compound	space group	system	theory	remark	electron affinity [eV]
BeTlSbCl$_6$	P3	2D slab, number of layers: 2	HSE	doubtful	1.4
MgSc$_2$MnO$_6$(11$\bar{2}$0) surface	R$\bar{3}$	10.5 Å thick film	GGA-PBEsol	-	4.3
Cs$_2$PbBrI$_3$(100) surface	Immm	8.8 Å thick film	r²SCAN	-	3.0
PdAsS(001) surface	P2$_1$3	11.8 Å thick film	DFT-LDA	-	5.2
SiSe$_2$ (silicon(IV) selenide)	P$\bar{4}$m2	2D slab, number of layers: 2	rVV10	-	4.1
NiGeO$_3$(11$\bar{2}$0) surface	R$\bar{3}$	7.4 Å thick film	HSE	-	4.5
trigonal dilithium hexafluorozirconate(10$\bar{1}$1) surface	-	12.6 Å thick film	HSE	-	2.7
KBiSeTe	R3m	(11-20) surface, 10.9 Å film	HISS+SOC	-	3.6
LiBeN(001) surface	P2$_1$/c	4.7 Å thick film	N12	-	3.5
BaAg$_2$HfSe$_4$(001) surface	I222	8.5 Å thick film	GGA-PBEsol	-	4.0
Tl$_2$CdGeS$_4$(100) surface	I$\bar{4}$2m	11.5 Å thick film	MGGAC	-	4.8
GaAl$_4$P$_4$As(100) surface	Imm2	7.8 Å thick film	TPSS	-	4.2
Ag$_2$HgSiSeTe$_3$(010) surface	Cm	8.8 Å thick film	GGA-PBEsol	-	4.2
HgZnTe2	Pmn21	(100) surface, 6.6 Å film	HSE	-	3.6
ordered GaSe$_{0.75}$S$_{0.25}$	C2/m	2D slab, 1L	r2SCAN-L	doubtful	3.5
RhSbS(001) surface	P2$_1$3	9.0 Å thick film	r²SCAN	-	4.7